Computed values

- LiTiO2 (space group Fd-3m): r2SCAN meta-GGA computed E$_g$ 0.00 eV